[optB86b-vdW] orthorhombic ordered PbS0.25Se0.5Te0.25 (Pmm2) (remark: doubtful: the gap is so narrow that the bands may be inverted): mean electron mass = 0.15 electron masses
[PBEsol] tetragonal ordered AlP0.25As0.5Sb0.25 (I-42m): mean electron mass = 0.23 electron masses